Computed values

Ca$_{2}$O$_{6}$SnTi (Pmm2) was studied in PBEsol (remark: doubtful), where its reciprocal of the direction-averaged inverse hole effective mass equals 1.639 m_e.

GaP (+1.2% biaxial strain in the (001) plane) was studied in PBEsol+D3, where its reciprocal of the direction-averaged inverse hole effective mass equals 0.181 m_e. Measurements on unstrained GaP (zincblende, F-43m) find a hole mass of 0.62 m_e.

Cl$_{3}$K$_{2}$Na (I4/mmm) (-3% biaxial strain in the (001) plane, other dimensions held) was studied in WC, where its reciprocal of the direction-averaged inverse hole effective mass equals 1.733 m_e.

Within PBEsol, Ti4Pt3NiGe4 (R3m) (+3% biaxial strain in the (0001) plane) is found to have a reciprocal of the direction-averaged inverse hole effective mass of 0.697 m_e, a total energy per atom referenced to zero strain of 26.25 meV/atom and a mean in-plane stress (negative in compression) of 8.241 GPa.

Within PBE+D3(BJ), Cl$_{4}$InNa (R$\bar{3}$m) (at 4.5 GPa) (remark: doubtful) is found to have a reciprocal of the direction-averaged inverse hole effective mass of 1.926 m_e.

Within MS2, β-Ge$_{3}$N$_{4}$ (P6$_{3}$/m) (+3% uniaxial strain along [0001]) is found to have a reciprocal of the direction-averaged inverse hole effective mass of 1.500 m_e.

GeO$_{6}$Si$_{2}$ (C222) (+0.5% uniaxial strain along [001]) was studied in r2SCAN (remark: doubtful), where its reciprocal of the direction-averaged inverse hole effective mass equals 2.881 m_e.

Within r2SCAN, AsBrCaCd (Pmm2) (at 1 GPa) (remark: doubtful) is found to have a reciprocal of the direction-averaged inverse hole effective mass of 1.971 m_e.